{"formula": "amorphous InGaZnO4 of low density (5.53 g/cm³)", "case": "Zn atom (bonded to 4 O at 1.90 to 2.06 Å), defect-free, quenched sample 2", "xc": "r2SCAN with semicore states", "remark": "such values missed their lab check; a learned potential made the glass", "⁶⁷Zn quadrupole coupling constant (C_Q) [MHz]": -26.5}